Compound, Theory, Shortest Ta–N bond length between adsorbate and surface [angstrom], Shortest Ta_ads–Ta_surf distance [angstrom], Shortest N–Ta bond length between adsorbate and surface [angstrom], max. Ta-F bond length (adsorbate) [angstrom], Fluorine–hydrogen bond length in the adsorbate [angstrom], Tantalum–nitrogen bond length in the adsorbate [angstrom]
Ta(HF)NF adsorbed on the N termination of epsilon-TaN(10-11), rev-vdW-DF2, 1.97, 2.89, 2.12, 2.39, 1.02, 1.90